Computed values

We ran ωB97M-V//PBE0-D3(BJ) on the gas-phase reaction GeH3F → GeH2F + H and found that its reaction enthalpy for bond cleavage at 298 K is 349.1 kJ mol⁻¹, its reaction Gibbs free energy at 298 K and 1 bar is 311 kJ mol⁻¹, its reaction Gibbs free energy at 500 K and 1 bar is 285 kJ mol⁻¹ and its reaction Gibbs free energy at 700 K and 1 bar is 258 kJ mol⁻¹.